Simulation summary

ordered GaSe$_{0.5}$S$_{0.5}$, 2D form | PET-MAD-S 1.6 (machine-learned potential) | lowest optical phonon at the zone centre (negative if imaginary): 62.64 cm⁻¹
ZrSe$_{2}$ (P-3m1), under uniaxial strain of +1% in the [1-100] direction | PBE+D3(BJ) | lowest optical phonon at the zone centre (negative if imaginary): 100.5 cm⁻¹
Ca$_{2}$TiPtO$_{6}$ (C2/m), biaxially strained by +1% in the (010) plane, cell otherwise fixed | PBEsol | electron effective mass: 0.83 m_e
ordered Al$_{0.5}$Ga$_{0.5}$BAs$_{2}$ (P-42m) | WC | formation energy: 0.00 eV/atom
SrCdDySbO6 (F-43m) | r2SCAN | magnetic moment: 0.53 μB/atom
ordered Ti$_{0.5}$Zr$_{0.5}$C (P4/mmm) | PBE | density: 5.768 g/cm³ | mean distance to the nearest neighbour: 2.266 Å | lattice constant a: 3.219 Å | lattice constant c: 4.533 Å | mean distance from the Ti site to its 6 nearest neighbours: 2.273 Å
SnPtS$_{2}$Se$_{2}$ (C2/m) | PBE+D3(BJ) | formation energy: -0.46 eV/atom
PbZrO$_{3}$ (I4/m) | r2SCAN+rVV10 | electron effective mass: 0.41 m_e
Ga2TeSe (R3m) | LDA | formation energy: -0.41 eV/atom
Ta$_{2}$CP (P6$_{3}$/mmc) | PBEsol | lowest optical phonon at the zone centre (negative if imaginary): 92.46 cm⁻¹
PbSiGe$_{6}$ (Amm2) | PBE | longest distance from Si to its first shell of neighbours: 2.527 Å
CdSnSi$_{2}$O$_{6}$ (C2/c) | r2SCAN | calculated smallest direct gap: 3.524 eV
Mg$_{2}$ZnO$_{3}$ (P-3m1), uniaxial ε_[0001] = -3%, ε$_{⊥}$ = 0 | rigid-ion Morse (force field) (remark: without LO-TO splitting) | highest zone-center phonon: 744 cm-1
ordered In$_{0.25}$Ga$_{0.25}$Al$_{0.5}$Sb (Cm), under uniaxial strain of +0.5% in the [001] direction | HSE06@PBE | calculated smallest direct gap: 1.067 eV
In$_{5}$AlAs$_{6}$ (Cm), under uniaxial strain of -3% in the [100] direction | PET-OMat-S (machine-learned potential) | energy relative to the unstrained cell: 6.154 meV/atom | uniaxial stress, positive in tension: -2.352 GPa
Zr2Se3Te (P-3m1) | PBE+D3(BJ) | volume: 25.3 Å³/atom
Ti4H5 (P-42m), -3% biaxial strain in the (001) plane | SCAN | density of states within about 0.2 eV of the Fermi level: 0.535 states/eV per atom
cubic CsPbF$_{3}$, (001) biaxial strain, ε = -1.5% | MACE-MPA-0 (machine-learned potential) | energy relative to the unstrained cell: 3.103 meV/atom | mean in-plane stress, positive in tension: -1.450 GPa
GaSn4 (Ccce) | PBEsol | formation energy: 0.03 eV/atom
LaTiAl$_{2}$O$_{6}$ (P4/mmm) | PBEsol | magnetic moment: 0.10 μB/atom
Cd5Al3 (Amm2) | PBEsol | density of states within about 0.2 eV of the Fermi level: 0.366 states/eV per atom
Na2Zn2CS (P4mm), on the lattice of Na2Mn2CS | LDA | density of states within about 0.2 eV of the Fermi level: 0.088 states/eV per atom
AgCu2Br3 (I-4m2) | PET-OMat-S (machine-learned potential) (remark: without LO-TO splitting) | highest zone-center phonon: 151 cm-1
LaCoPtSi$_{2}$ (I-4m2) | PET-OMat-S (machine-learned potential) | lowest optical phonon at the zone centre (negative if imaginary): 113.3 cm⁻¹